| compound | space group | case | theory | result |
|---|---|---|---|---|
| ordered Mg<sub>0.5</sub>Cd<sub>0.5</sub>GeP<sub>2</sub> | I-4, No. 82 | (001) in-plane biaxial strain of +2.4%, no out-of-plane cell relaxation | HSE06@PBE | calculated band gap 1.77 eV |
| ordered W<sub>0.5</sub>Mo<sub>0.5</sub>S<sub>2</sub> | - | two-dimensional structure, uniaxial strain ε<sub>xx</sub> = -1.5%, x ∥ shortest lattice vector | HSE06 | calculated smallest direct gap 2.301 eV |
| wurtzite cadmium telluride | - | - | PET-OMat-S (machine-learned potential) | lowest optical phonon at the zone centre (negative if imaginary) 28.00 cm⁻¹ |
| Nowotny–Juza lithium zinc phosphide | - | - | vdW-DF-C09 | shear modulus (Hill average) 56.11 GPa; Young's modulus (Hill average) 133.2 GPa; elastic constant C11 138.1 GPa; elastic constant C12 37.30 GPa; elastic constant C44 60.27 GPa |